First-principles data

Within DFT-PBE, Y3NbO7 (Cmmm) (remark: doubtful) is found to have an electron effective mass of 0.88 m₀.
delafossite AgTaN2 (R-3m) (-0.5% biaxial strain in the (11-20) plane) was studied in DFT-PBE (remark: doubtful), where its electron effective mass equals 0.34 m₀.
Within DFT-PBE, Zn4SSeTe2 (P3m1) is found to have an electron effective mass of 0.10 m₀.
Within DFT-PBEsol, tetragonal CaAl₂ZrO₆ (calcium aluminum zirconium oxide) (No. 123) is found to have an electron effective mass of 0.59 m₀.
Within DFT-PBEsol, hexagonal SiO₂ (silica) (No. 180) (+1.5% (101̄0) biaxial strain) is found to have an electron effective mass of 0.52 m₀. Experiment gives SiO2 (amorphous) an electron mass of 0.5 m_e (film, tunnelling effective mass, thermally grown thin oxide, Fowler-Nordheim tunnelling).
Within PBE+D3(BJ), trigonal MoWS₂Se₂ (No. 156) (-1% strain applied along the [112̄0] axis) (remark: doubtful: the gap is so narrow that the bands may be inverted) is found to have an electron effective mass of 0.65 m₀.
rhombohedral CdGeO₃ (cadmium metagermanate) (No. 167) (+2% (0001) biaxial strain) was studied in DFT-PBEsol, where its electron effective mass equals 0.16 m₀.
cubic Be₄Te₃Se (No. 215) was studied in DFT-PBEsol, where its electron effective mass equals 0.36 m₀.
tetragonal HgSc₂S₄ (mercury scandium sulfide) (No. 111) was studied in DFT (r2SCAN), where its electron effective mass equals 0.29 m₀.
24R-SiC (R3m) (+2% biaxial strain in the (0001) plane) was studied in DFT-PBEsol, where its electron effective mass equals 0.42 m₀. In the lab, unstrained SiC (α, wurtzite, P63mc) shows an electron mass of 0.6 m_e.
Within PBE+D3(BJ), monoclinic GeSi₂O₆ (No. 5) is found to have an electron effective mass of 0.65 m₀.
NaSr2O6Br (Fm-3m) (on the lattice of NaSr2O6I) was studied in DFT-PBEsol, where its electron effective mass equals 0.46 m₀.
tetragonal PbTiO3 (P4mm) (+2% biaxial strain in the (110) plane, other dimensions held) was studied in mBJ (remark: doubtful), where its electron effective mass equals 1.19 m₀.
Within DFT (r2SCAN), monoclinic AlB₅N₃P₃ (No. 8) (-1.6% (001) biaxial strain) is found to have an electron effective mass of 0.49 m₀.
orthorhombic Sr₂HfTiO₆ (strontium hafnium titanium oxide) (No. 38) (+1.5% (001) biaxial strain) was studied in DFT-PBEsol, where its electron effective mass equals 2.89 m₀.
tetragonal ScPO₄ (scandium phosphate) (No. 82) (+0.8% (001) biaxial strain) was studied in DFT-PBEsol (remark: doubtful), where its electron effective mass equals 6.57 m₀.
Within rev-vdW-DF2, cubic Ba₂ZrTiO₆ (barium zirconium titanium oxide) (No. 225) (-1% strain applied along the [110] axis) is found to have an electron effective mass of 0.57 m₀.
orthorhombic HfSn₃O₈ (hafnium tin oxide) (No. 47) was studied in vdW-DF-C09, where its electron effective mass equals 0.24 m₀.
Within vdW-DF-C09, rhombohedral ScLaO₃ (scandium lanthanum oxide) (No. 161) (remark: doubtful) is found to have an electron effective mass of 1.07 m₀.
Cu3SbS4 (I-43m) was studied in DFT (r2SCAN), where its electron effective mass equals 0.18 m₀.
Within r2SCAN+D3(BJ), monoclinic Mo₃WS₆Se₂ (No. 8) (remark: doubtful) is found to have an electron effective mass of 0.59 m₀.
monoclinic Pb₆SeS₅ (No. 12) (+0.75% (010) biaxial strain) was studied in DFT-PBE, where its electron effective mass equals 0.16 m₀.
Within DFT-PBE, monoclinic YGaO₃ (yttrium gallium oxide) (No. 12) is found to have an electron effective mass of 0.39 m₀.
tetragonal MgSnS₂ (magnesium tin sulfide) (No. 99) was studied in DFT (LDA) (remark: doubtful), where its electron effective mass equals 0.33 m₀.